Computed values

HSE gives a potassium atom occupying an aluminum lattice site (K_Al) in monoclinic ScAl7N8 (Cm, No. 8) (alloy with ordered site occupancy, 2a crystallographic site with 4 adjacent nitrogen atoms, 1.91 Å away on average) a distance from the K atom to its nearest neighbour, N (charge -1) of 2.34 Å, a displacement of the K atom from the lattice site (charge -1) of 0.20 Å, a distance from the K atom to its nearest neighbour, N (charge -2) of 2.38 Å and a displacement of the K atom from the lattice site (charge -2) of 0.09 Å.